We ran rev-vdW-DF2 on In2Ga4SeS5 [Cm] and found that its formation energy is -0.64 eV per atom.
When Zr2GaB [#166] is calculated with r2SCAN+SOC, the formation energy is -0.55 eV per atom.
We ran DFT-r2SCAN on MgCdBeSnS4 [#82] and found that its formation energy is -0.89 eV per atom.
We ran DFT-PBEsol on Ag2ZnGa2S5 [#8] and found that its formation energy is -0.56 eV per atom.
We ran vdW-DF2 on Sc2SnGeSb2Te8 [#6] (remark: doubtful: it includes the strain energy of another functional's geometry) and found that its formation energy is -0.45 eV per atom.
We ran PET-OMat-S+D3(BJ) (machine-learned potential) on AgTlBr2Cl2 [#8] and found that its formation energy is -0.76 eV per atom.
We ran r2SCAN-L on TiFePd2 [#139] and found that its formation energy is -0.38 eV per atom.
When Mn2Fe3Pd2Ni3 [#123] is calculated with DFT-HSE06 (remark: doubtful: it includes the strain energy of another functional's geometry), the formation energy is -0.24 eV per atom.
We ran PET-OMat-S (machine-learned potential) on TaMoCN [#156] and found that its formation energy is -0.48 eV per atom.
We ran DFT-PBEsol on SnBiSe2 [#11] and found that its formation energy is -0.32 eV per atom.
When MgAl2SnO6 [P-3m1] is calculated with r2SCAN+D3(BJ), the formation energy is -2.71 eV per atom.
We ran DFT-HSE06 on CoB [I41/amd] and found that its formation energy is -0.06 eV per atom.
We ran DFT-PBEsol on ordered MnAl0.5Ga0.5 [#123] and found that its formation energy is -0.15 eV per atom.
When CaNiSi2 [R-3m] is calculated with DFT (LDA), the formation energy is -0.67 eV per atom.
We ran rVV10 on BiSb5Te9 [#156] and found that its formation energy is -0.14 eV per atom.
We ran DFT-r2SCAN on AlIn5P4Sb2 [#8] and found that its formation energy is -0.32 eV per atom.
When In3AlAs2Sb2 [P-4m2] is calculated with DFT-HSE06, the formation energy is -0.31 eV per atom.
When Ti4MnAu3 [#123] is calculated with r2SCAN+rVV10 (remark: doubtful: it includes the strain energy of another functional's geometry), the formation energy is -0.39 eV per atom.
We ran DFT-PBEsol on BaSrZn4O6 [#12] and found that its formation energy is -1.67 eV per atom.
When MgSO [#44] is calculated with r2SCAN+D3(BJ)-ATM, the formation energy is -1.42 eV per atom.
When NaBeP [#194] is calculated with MACE-MPA-0 (machine-learned potential), the formation energy is -0.48 eV per atom.
When Ni2IrPtCu2Al2 [P-4m2] is calculated with RPA@r2SCAN, the formation energy is -0.38 eV per atom.
We ran optPBE-vdW on Fe5Ru4Si3 [#44] (remark: doubtful: it includes the strain energy of another functional's geometry) and found that its formation energy is -0.26 eV per atom.
When Ca3YNP2 [#71] is calculated with optPBE-vdW, the formation energy is -1.36 eV per atom.